Crystal  Space group  Method  Result
Ca1 Hf2 Mn1 Se6  I41/amd, No. 141  r2SCAN meta-GGA  formation enthalpy -1.52 eV per atom
Co3 S5 Ti1  P-3m1, No. 164  r2SCAN+rVV10  max. atomic moment 1.99 Bohr magnetons; magnetization 0.00 T; spin polarization ratio at the Fermi energy (absolute value) 0.00 %